Calculated properties

formula, system, functional, remark, transition-state energy referenced to the vapour-phase reactant [eV]
reaction Si₂Cl₆* → SiCl₂SiCl₃* + Cl* on Ni-terminated δ-Ni₂Si(100) (axes b < a < c) precovered with 3.8 CO per nm², slab area 1.05 × 10⁻¹⁴ cm² per cell, optB88-vdW//rev-vdW-DF2, "the same calculation in rev-vdW-DF2 missed its lab check on clean surfaces' barriers; the layer rearranges into a higher form than its reference, and a lower one may exist; any barrier to entering the layer is left out; DFT didn't follow the whole path", -0.44
the reaction Ru(CH2CHCHCH2)(PhEt)* → Ru(PhEt)* + CH2CHCHCH2* on Ru(10-15) precovered with 11.8 H per nm², "1.69 nm² cell, PhEt: ethylbenzene", optB88-vdW//rev-vdW-DF2, the same calculation in rev-vdW-DF2 missed its lab check on clean surfaces' barriers, -2.41
dissociation of adsorbed Si₃H₈ into adsorbed SiH₃SiH₂SiH₂ and an adsorbed H atom on Si-terminated MnP-type RhSi(011) (axes b < a < c), -, RPBE//rev-vdW-DF2, it probably has a faster way to split, 0.18
RhCl₃* → RhCl₂* + Cl* on Rh-precovered Al/Rh-terminated RhAl(110) (15.8 Rh/nm²), slab area 1.01 × 10⁻¹⁴ cm² per cell, RPBE//rev-vdW-DF2, the surface itself rearranges, -3.37